Computed values

CsBi2F7 (Cmmm), at 2.5 GPa / DFT-r2SCAN / distance from bismuth to the furthest atom in its first coordination sphere: 2.325 angstrom / (V − V_0)/V_0: -4.324 %
sodium yttrium bismuth oxide Na2YBiO4 (P2/m, #10), pressurized to 7.5 GPa / DFT-r2SCAN / distance from bismuth to the furthest atom in its first coordination sphere: 2.364 angstrom / (V − V_0)/V_0: -7.646 %